DFT results

crystal	symmetry	system	theory	remark	result
tetragonal hafnium dioxide	-	under biaxial strain of -2.4% in the (001) plane	DFT (PBEsol)	doubtful	energy relative to the unstrained cell 25.43 meV/atom
trigermanium tetranitride	I-43d, No. 220	uniaxial [110] strain of +2.4%	DFT-LDA	-	energy relative to the unstrained cell 5.960 meV/atom; uniaxial stress, positive in tension 7.376 GPa
InScN2	P4/mmm, No. 123	uniaxial [110] strain of +0.5%	LAK	-	energy relative to the unstrained cell 0.080 meV/atom; uniaxial stress, positive in tension 1.062 GPa
VTa3N4O4	Cm, No. 8	uniaxial [010] strain of -1.5%	DFT (PBEsol)	-	energy relative to the unstrained cell 2.562 meV/atom; uniaxial stress, positive in tension -3.973 GPa
Ni2Fe3	Fmmm, No. 69	under biaxial strain of -0.5% in the (001) plane	EAM (force field)	-	energy relative to the unstrained cell 0.660 meV/atom; mean in-plane stress, positive in tension -1.895 GPa
CoIr2Ru3	C2/m, No. 12	under biaxial strain of +1% in the (100) plane	PET-OMat-S (machine-learned potential)	-	energy relative to the unstrained cell 5.019 meV/atom; mean in-plane stress, positive in tension 5.796 GPa
orthorhombic ytterbium(II) hydride	-	uniaxial [100] strain of -1%	MACE-MPA-0 (machine-learned potential)	-	energy relative to the unstrained cell 0.307 meV/atom; uniaxial stress, positive in tension -0.860 GPa
NbKSe2	P63/mmc, No. 194	(0001) in-plane biaxial strain of -3%, no out-of-plane cell relaxation	DFT (PBEsol)	-	energy relative to the unstrained cell 22.35 meV/atom; mean in-plane stress, positive in tension -5.420 GPa